La3NbO4Se2F2 [Pnma, orthorhombic]; r2SCAN (remark: has imaginary modes); electronic permittivity: 5.36; refractive index: 2.32; birefringence: 0.101; reflectance below the gap: 0.157; electronic polarisability: 29.2 Å³ per formula unit; highest polar longitudinal frequency: 841 cm-1
Li4P2O7 [P-1, triclinic]; HSE06; electronic permittivity: 2.29; refractive index: 1.51; birefringence: 0.018; reflectance below the gap: 0.042; electronic polarisability: 10.2 Å³ per formula unit